Calculated properties

Task: estimate the r²SCAN+rVV10 result for R-3c tellurium trioxide (01-12) on P4_32_12 zinc diphosphide (001).
Answer: ideal work of separation 2.96 J/m2, shortest film–substrate distance 1.58 angstrom and interface dipole Δ 3.90 eV

Q: What does r²SCAN+rVV10 with HSE06 band edges give for the Fm-3m potassium fluoride (100)/F-43m gallium phosphide (100) heterojunction, fit 2?
A: The valence band offset ΔE_v (positive if lower in the substrate) is -5.00 eV and the conduction band offset ΔE_c (positive if lower in the substrate) is 1.19 eV.

Task: estimate the r2SCAN result for cubic Ba2TiSnO6 (space group Fm-3m).
Answer: rigidity modulus 108 GPa and Young's modulus 267 GPa

Task: estimate the r²SCAN+rVV10 result for Fm-3m potassium fluoride (100) on P4/nmm tungsten trioxide (001).
Answer: ideal work of separation 0.141 J/m2, shortest film–substrate distance 2.91 angstrom and interface dipole Δ -0.160 eV

Q: What does r²SCAN+rVV10 give for R-3m PtCoO2(0001) on P63/mmc WSe2(0001) (remark: this method failed a lab check: work of separation)?
A: The ideal work of separation is 2.12 J/m2.

Task: estimate the r²SCAN+rVV10 result for P-62m TaN(10-11) on Fm-3m ZrO2(110) (remark: this method failed a lab check: work of separation).
Answer: ideal work of separation 1.96 J/m2

Task: estimate the r²SCAN+rVV10 with HSE06 band edges result for the Fm-3m magnesium oxide (100)/Fm-3m barium sulfide (100) heterojunction.
Answer: valence band offset ΔE_v (positive if lower in the substrate) -1.24 eV and conduction band offset ΔE_c (positive if lower in the substrate) 2.39 eV

Q: What does r²SCAN+rVV10 give for P-3m1 magnesium chloride (0001) on P4_2/nmc mercuric iodide (001)?
A: The ideal work of separation is 0.148 J/m2, the shortest film–substrate distance is 3.78 angstrom and the interface dipole Δ is 0.0114 eV.

Q: What does r²SCAN+rVV10 with HSE06 band edges give for Fm-3m NaCl(110) on R-3 Zn2SiO4(11-20)?
A: The valence band offset ΔE_v (positive if lower in the substrate) is -0.842 eV and the conduction band offset ΔE_c (positive if lower in the substrate) is 0.992 eV.

Task: estimate the HSE06 + spin-orbit coupling result for InAs/In0.125Al0.6875Ga0.1875As0.4375Sb0.5625 on InP(001).
Answer: conduction band offset ΔE_c (positive if lower in the first layer) 1.18 eV, valence band offset ΔE_v (positive if lower in the second layer) -0.0622 eV, computed band gap E_g of the first layer 0.319 eV and computed band gap E_g of the second layer 1.43 eV

Q: What does r²SCAN+rVV10 give for Fm-3m Al(110) on P-3m1 La2O2S(0001), fit 3 (remark: this method failed a lab check: work of separation)?
A: The ideal work of separation is 0.941 J/m2.

Task: estimate the r2SCAN result for tetragonal Nb2Ru2Ir (space group P4/m).
Answer: density 12.48 g/cm³, cohesion energy 6.88 eV per atom and DOS at E_F 0.684 per eV per atom

Q: What does HSE06 give for trigonal BaCd2P2 (space group P-3m1)?
A: The valence band complexity factor N_v*K* from HSE06 is 1.1, the minimum effective mass of holes over all directions at the HSE06 level is 0.39 m₀, the largest principal hole effective mass (HSE06) is 0.68 m₀, the minimum same-k energy spacing between the topmost valence band and the next near the valence band maximum in HSE06 is 0.04 eV, the assured p-type complexity factor at the HSE06 level is 1.1 and the assured m*_DOS,h (HSE06) is 0.49 m₀.

Q: What does r²SCAN+rVV10 give for Fm-3m LiF(100) on I23 Bi12GeO20(110)?
A: The ideal work of separation is 0.368 J/m2, the shortest film–substrate distance is 2.00 angstrom and the interface dipole Δ is -0.00220 eV.

Q: What does r²SCAN+rVV10 with HSE06 band edges give for the Fm-3m magnesium oxide (100)/R-3m cesium oxide (0001) heterojunction?
A: The valence band offset ΔE_v (positive if lower in the substrate) is -3.89 eV and the conduction band offset ΔE_c (positive if lower in the substrate) is 0.535 eV.

Q: What does r²SCAN+rVV10 give for Pnma dinickel silicide (001) on Fm-3m cadmium fluoride (111)?
A: The shortest film–substrate distance is 1.67 angstrom and the interface dipole Δ is 0.252 eV.